formula	space group	functional	result
NaCeSeS	R3m	r2SCAN+rVV10	site-projected magnetic moment of Ce 1.00 Bohr magnetons
cesium copper palladium oxide Cs2CuPdO4	Amm2	r2SCAN+U	site-projected magnetic moment of Pd 0.36 Bohr magnetons